With r2SCAN, we obtain for PbO₂ [Pa3̄] a formation energy per atom of -0.60 eV/atom. In experiments on PbO2 (tetragonal, P42/mnm), the formation enthalpy is -277.4 kJ/mol, or -0.9584 eV/atom (298 K).
With r2SCAN, we obtain for Ti₂FePd [Fm3̄m] a formation energy per atom of -0.30 eV/atom.
With r2SCAN, we obtain for Li8Mg [I4/mmm] a formation energy per atom of -0.01 eV/atom.
With HSE06, we obtain for Zn₂OSe [I4̄2d] a formation energy per atom of -1.10 eV/atom.